DFT results

We ran PBEsol on a (010)-oriented film of Bi2InSbTe6 (thickness t ≈ 10 Å (ordered-cell indices), V substitution at the outermost Sb sites) and found that its mean distance to the nearest neighbour is 2.966 Å, its height between the outermost atoms is 6.358 Å and its distance from a replaced site to the nearest atom of the rest of the film is 2.679 Å.
We ran PET-OMat-S (machine-learned potential) on the point defect Cd_Pd in cubic ScPd in Pm-3m (site fraction 1/16) and found that its substitution energy is 1.38 eV.
When a neutral C vacancy in Ti2CGe in R-3m (28-atom cell, from the pure elements) is calculated with rMS-RPBEl (remark: doubtful: it includes the strain energy of another functional's geometry), the formation energy is 2.81 eV.
We ran r2SCAN on the point defect Cd_Ga in orthorhombic AgGaO2 in Pna2_1 (site fraction 1/8) and found that its largest spin moment on one atom is 0.131 μB.
We ran vdW-DF3-opt2 on the (010) surface of TiNb2Mo3 in Amm2 (11.4 Å film) and found that its density of states within about 0.2 eV of the Fermi level is 1.105 states/eV per atom.
When the point defect Si_Al (site 2 of 5) in trigonal Ga3Al5N7P in P3m1 (site fraction 1/15) is calculated with PBEsol (remark: doubtful), the net spin moment of the cell is 0.440 μB and the largest spin moment on one atom is 0.013 μB.
When InGaZnO4 in Cmcm is calculated with r2SCAN, the lattice constant a is 5.797 Å, the lattice constant b is 8.962 Å and the lattice constant c is 6.418 Å.
We ran r2SCAN on a (010)-oriented surface of monoclinic Sc2Ge2Te5 in Cm (8.8-Å-thick slab) and found that its mean distance to the nearest neighbour is 2.788 Å, its distance between the film's outermost nuclei is 6.864 Å and its shortest distance between two atoms is 2.697 Å.
We ran MACE-MPA-0 (machine-learned potential) on Ti2Co3NiAl10 in Amm2 and found that its volume is 13.8 Å³ per atom.
We ran r2SCAN on a nanosheet of BiIn2SbTe6 (remark: doubtful) and found that its electron affinity is 4.66 eV.
We ran HSE06 on the point defect Cl_O in monoclinic K4IrO4 in C2/m (site fraction 1/16) and found that its calculated widest gap near the Fermi level is 1.971 eV, its calculated gap between filled and empty levels is 1.971 eV, its net spin moment of the cell is 11 μB and its largest spin moment on one atom is 1.431 μB.
We ran PBEsol on the point defect V_Ti (q = 0) in a sheet of TiGeTe4 (calculated in a cell of 36 atoms) and found that its work function is 4.62 eV.
When a (10-11)-oriented film of BaFe2H6 (thickness t ≈ 9 Å (ordered-cell indices), Cl substitution at the outermost H sites) is calculated with vdW-DF-cx (remark: doubtful: the cells may differ in a second way, such as a distortion that only some of them made, so their differences needn't come from the stated change), the density of states within about 0.2 eV of the Fermi level is 0.449 states/eV per atom, the spin polarisation near the Fermi level is -66.67 % and the largest spin moment on one atom is 2.536 μB.
We ran r2SCAN on a neutral Ga-on-Sc antisite (13-fold site) in Sc6NiGa2 in P-62m (27-atom cell) and found that its density of states within about 0.4 eV of the Fermi level is 0.755 states/eV per atom, its spin polarisation near the Fermi level is 31.09 % and its largest spin moment on one atom is 0.404 μB.
We ran HSE06 on a (100)-oriented surface of monoclinic AuAsTe in C2/m (5.7-Å-thick slab) and found that its calculated smallest direct gap is 1.715 eV.
When a (100)-oriented surface of orthorhombic Mg2TaN3 in Cmc2_1 (15.2-Å-thick slab) is calculated with rev-vdW-DF2, the ionization energy is 4.93 eV.
We ran PBEsol on the point defect P_i (q = 0) in cubic BaPdP in P2_13 (24-atom cell, chemical potentials of the pure elements) and found that its formation energy is 1.53 eV.
When a neutral Ru-on-Cu antisite (site 2 of 4) in RuNiCu4Al6 in P4mm (48-atom cell) is calculated with OFR2, the density of states within about 0.4 eV of the Fermi level is 0.259 states/eV per atom.
We ran r2SCAN on the point defect Ag_Sr in monoclinic SrWO4 in C2/c (site fraction 1/4) and found that its substitution energy is 8.89 eV.
We ran LDA on Ni2Sn in P63/mmc and found that its density of states within about 0.2 eV of the Fermi level is 0.635 states/eV per atom.
When the point defect F_S (site 7 of 7) in trigonal W3ReS7Se in P3m1 (site fraction 1/21) is calculated with r2SCAN+D3(BJ), the substitution energy is 0.06 eV.
We ran PBEsol+DMFT on cubic Fe3Al in Fm-3m and found that its largest lasting moment of a d shell in the paramagnet is 2.207 μB and its largest instantaneous moment of a d shell is 2.537 μB.
We ran r2SCAN on the point defect V_C (q = 0) (site 4 of 6) in trigonal Cr3WMo2C6 in P3m1 (48-atom cell, chemical potentials of the pure elements) and found that its formation energy is 1.96 eV.
We ran TM on a neutral Zr vacancy in YZrSe3 in P-1 (30-atom cell) and found that its density of states within about 0.4 eV of the Fermi level is 0.285 states/eV per atom.